Simulation summary

## amorphous-phase InGaZnO<sub>4</sub>, O atom (neighbours Ga at 1.85 Å (which has 3 O), Zn at 2.01 Å (4 O), Zn at 2.04 Å (4 O), Zn at 2.12 Å (5 O); 3.21 Å from the defect) at an O vacancy (charge +1; the missing O was bonded to 2 In, 1 Ga and 1 Zn; nearest metals Ga at 1.7 Å, In at 2.4 Å, Zn at 2.6 Å, In at 2.8 Å and Zn at 3.2 Å)
LAK on r²SCAN geometries results
remark: a learned potential made the glass; this form is never the stable one in HSE06
integrated s spin density within the atom's PAW sphere: 0.005 electrons
α minus β p-electron population in the atom's PAW sphere: 0.046 electrons